DFT results

According to HSE06 hybrid DFT, AgTlGeF6 in P312 (-3% biaxial strain in the (0001) plane) has a calculated band gap Eg of 4.93 eV.